DFT results

We ran r²SCAN+rVV10 on GaS on WSi2N4 and found that its binding energy is 16.7 meV/Å², its spacing is 3.36 Å and its interface dipole is 0.0820 eV.

When In2Se3-tet/GaSe bilayer is calculated with r²SCAN+rVV10, the binding energy is 11.9 meV/Å², the spacing is 3.53 Å and the interface dipole is 0.0256 eV.

When CF/BiITe bilayer is calculated with r²SCAN+rVV10, the binding energy is 11.1 meV/Å² and the spacing is 3.23 Å.

We ran r²SCAN+rVV10 on WSeS/MoSSe bilayer and found that its binding energy is 17.6 meV/Å², its spacing is 3.50 Å and its interface dipole is 0.0363 eV.

We ran r²SCAN+rVV10 on MoSi2N4/InSe bilayer and found that its binding energy is 15.5 meV/Å², its spacing is 3.37 Å and its interface dipole is -0.123 eV.

We ran r²SCAN+rVV10 on BiTeBr/HgI2 bilayer and found that its binding energy is 8.04 meV/Å², its spacing is 3.52 Å and its interface dipole is 0.0400 eV.

We ran r²SCAN+rVV10 on ZrSe3/WS2 bilayer and found that its binding energy is 17.1 meV/Å², its spacing is 3.47 Å and its interface dipole is -0.0726 eV.

We ran r²SCAN+rVV10 on MoTe2 on WSi2N4 and found that its binding energy is 18.9 meV/Å², its spacing is 3.62 Å and its interface dipole is 0.151 eV.

We ran r²SCAN+rVV10 on ZrS2/SnSe2 bilayer and found that its binding energy is 13.2 meV/Å², its spacing is 3.40 Å and its interface dipole is 0.0807 eV.

We ran r²SCAN+rVV10 on GaSe/WSe2 bilayer and found that its binding energy is 14.6 meV/Å², its spacing is 3.61 Å and its interface dipole is -0.0104 eV.

We ran r²SCAN+rVV10 on YOI/ZrNI bilayer and found that its binding energy is 12.4 meV/Å², its spacing is 3.86 Å and its interface dipole is -0.0263 eV.

We ran r²SCAN+rVV10 on GaSe/MoxW1−xSe2 (x = 0.75) bilayer and found that its binding energy is 14.5 meV/Å², its spacing is 3.52 Å and its interface dipole is -0.0593 eV.